Compound & experiment & Method & Remark & Result \\
\hline
GaN/AlN heterojunction, (0001) orientation, at the in-plane lattice constant of Al₀.₅Ga₀.₅N & the interface of GaN with AlN: valence band offset 0.57 eV (in size, listed as AlN/GaN, c-sapphire substrate) & HSE06 with spin–orbit coupling & this method failed a lab check: barrier for holes & ΔEv (GaN relative to AlN) 0.682 eV \\
CdTe₀.₂₅S₀.₇₅/Ga₀.₅In₀.₅As heterojunction, (110) orientation, at the in-plane lattice constant of InP & - & HSE06 with spin–orbit coupling & - & ΔEv (CdTe0.25S0.75 relative to Ga0.5In0.5As) -0.647 eV; calculated band gap Eg of CdTe0.25S0.75 1.38 eV; calculated band gap Eg of Ga0.5In0.5As 0.644 eV \\
Pb₀.₅Sr₀.₅HfO₃/PbSnO₃ heterojunction, (001) orientation, at the in-plane lattice constant of PrScO₃ & - & a dielectric-dependent hybrid with spin–orbit coupling & - & ΔEv (Pb0.5Sr0.5HfO3 relative to PbSnO3) 0.300 eV; calculated band gap Eg of Pb0.5Sr0.5HfO3 4.15 eV; calculated band gap Eg of PbSnO₃ 3.03 eV \\
Bi₀.₅Y₀.₅ScO₃/AgNbO₃ heterojunction, (001) orientation, at the in-plane lattice constant of SrTiO₃ & - & a dielectric-dependent hybrid with spin–orbit coupling & - & ΔEv (Bi0.5Y0.5ScO3 relative to AgNbO3) 0.177 eV; calculated band gap Eg of Bi0.5Y0.5ScO3 4.16 eV; calculated band gap Eg of AgNbO₃ 2.18 eV \\
AgSb₀.₂₅Nb₀.₇₅O₃/Pb₀.₅Ca₀.₅SnO₃ heterojunction, (001) orientation, at the in-plane lattice constant of SrTiO₃ & - & a dielectric-dependent hybrid with spin–orbit coupling & - & ΔEv (AgSb0.25Nb0.75O3 relative to Pb0.5Ca0.5SnO3) -0.308 eV; calculated band gap Eg of AgSb0.25Nb0.75O3 2.56 eV; calculated band gap Eg of Pb0.5Ca0.5SnO3 3.51 eV \\
Al0.6875Ga0.3125N/Al0.5625Ga0.4375N on AlN(0001) & - & HSE06 with spin–orbit coupling & this method failed a lab check: barrier for holes & ΔEv (Al₀.₆₈₇₅Ga₀.₃₁₂₅N relative to Al₀.₅₆₂₅Ga₀.₄₃₇₅N) -0.0694 eV \\
GaSb₀.₈₇₅As₀.₁₂₅/Al₀.₂₅Ga₀.₇₅As₀.₃₁₂₅Sb₀.₆₈₇₅ heterojunction, (001) orientation, at the in-plane lattice constant of InAs₀.₀₉₃₇₅P₀.₉₀₆₂₅ & - & HSE06 with spin–orbit coupling & - & ΔEv (GaSb0.875As0.125 relative to Al0.25Ga0.75As0.3125Sb0.6875) 0.278 eV; calculated band gap Eg of GaSb0.875As0.125 0.646 eV \\
β-Ga₂O₃/β-Al₀.₇₅In₀.₅Ga₀.₇₅O₃ heterojunction, (2̄01) orientation, at the in-plane lattice constant of β-Ga₂O₃ & - & a dielectric-dependent hybrid with spin–orbit coupling & this method failed a lab check: barrier for holes & ΔEv (β-Ga₂O₃ relative to β-Al₀.₇₅In₀.₅Ga₀.₇₅O₃) -0.261 eV \\
MgS/Ge heterojunction, (110) orientation, at the in-plane lattice constant of Ge & - & HSE06 with spin–orbit coupling & - & ΔEv (MgS relative to Ge) -3.32 eV; calculated band gap Eg of MgS 4.53 eV; calculated band gap Eg of Ge 0.716 eV \\
β-AlGa₀.₅In₀.₅O₃/β-AlGaO₃ heterojunction, (010) orientation, at the in-plane lattice constant of β-Ga₂O₃ & - & a dielectric-dependent hybrid with spin–orbit coupling & this method failed a lab check: barrier for holes & ΔEv (β-AlGa0.5In0.5O3 relative to β-AlGaO3) -0.0600 eV \\
Ca0.5Pb0.5TiO3/NaTaO3 on SrTiO3(001) & - & a dielectric-dependent hybrid with spin–orbit coupling & - & ΔEv (Ca₀.₅Pb₀.₅TiO₃ relative to NaTaO₃) 1.74 eV; calculated band gap Eg of Ca₀.₅Pb₀.₅TiO₃ 2.26 eV; calculated band gap Eg of NaTaO₃ 4.45 eV \\
KSb0.75Ta0.25O3/YScO3 heterojunction, (001) orientation, at the in-plane lattice constant of KSb0.75Ta0.25O3 & - & a dielectric-dependent hybrid with spin–orbit coupling & - & ΔEv (KSb0.75Ta0.25O3 relative to YScO3) -0.613 eV; calculated band gap Eg of KSb0.75Ta0.25O3 3.13 eV; calculated band gap Eg of YScO₃ 6.61 eV \\
β-Ga₁.₂₅Al₀.₇₅O₃/β-Ga₂O₃ heterojunction, (2̄01) orientation, at the in-plane lattice constant of β-Ga₂O₃ & - & a dielectric-dependent hybrid with spin–orbit coupling & this method failed a lab check: barrier for holes & ΔEv (β-Ga1.25Al0.75O3 relative to β-Ga2O3) -0.0873 eV \\
ZnSe/GaAs heterojunction, (110) orientation, at the in-plane lattice constant of Ge & the interface of GaAs with ZnSe: valence band offset 0.96 eV (in size, ZnSe deposited on GaAs at 300 C) & HSE06 with spin–orbit coupling & - & ΔEv (ZnSe relative to GaAs) -0.956 eV; calculated band gap Eg of ZnSe 2.32 eV; calculated band gap Eg of GaAs 1.31 eV \\
ZnO/Zn₀.₇₅Cd₀.₂₅O heterojunction, (101̄0) orientation, at the in-plane lattice constant of ZnO & - & HSE06 with spin–orbit coupling & this method failed a lab check: barrier for holes & ΔEv (ZnO relative to Zn0.75Cd0.25O) -0.0344 eV \\
InP₀.₀₆₂₅As₀.₉₃₇₅/MgS₀.₃₇₅Se₀.₁₂₅Te₀.₅ heterojunction, (110) orientation, at the in-plane lattice constant of InAs & - & HSE06 with spin–orbit coupling & - & ΔEv (InP0.0625As0.9375 relative to MgS0.375Se0.125Te0.5) 1.07 eV; calculated band gap Eg of InP0.0625As0.9375 0.335 eV; calculated band gap Eg of MgS₀.₃₇₅Se₀.₁₂₅Te₀.₅ 2.86 eV \\